Compound & Space group & System & Functional & Remark & Formation enthalpy [eV] \\
\hline
GaNb4Se8 & F-43m & neutral Nb vacancy, 26-atom cell, from the pure elements & DFT (PBE) & - & 2.8 \\
orthorhombic Sb$_{2}$SSeI$_{2}$ & Pmn2$_{1}$, #31 & neutral vacant S site (Va$_\text{S}$), pure-element reservoirs, 24-atom supercell & DFT-LDA & - & 1.9 \\
tetragonal PtNiCuAl$_{3}$ & P4mm, #99 & neutral Al on the Ni site (Al$_\text{Ni}$), pure-element reservoirs, 24-atom supercell & DFT (r2SCAN) & - & 2.1 \\
tetragonal HfGe$_{5}$N$_{8}$ & I$\bar{4}$, #82 & neutral vacant N site (Va$_\text{N}$) (next to 3 Ge), pure-element reservoirs, 28-atom supercell & DFT (PBE) & doubtful: it includes the strain energy of another functional's geometry & 2.0 \\